Simulation summary

GGA-PBE predicts that SnGeSi₂O₈ in C2, #5 (under uniaxial strain of +1% in the [100] direction) has a unit cell dimension a of 7.346 Å, a b of 7.240 Å, a c lattice constant of 7.345 Å, a crystallographic density D_x of 3.192 g/cm3, an average nearest-neighbor distance of 1.683 Å and a d_min(O–first shell) of 1.646 Å.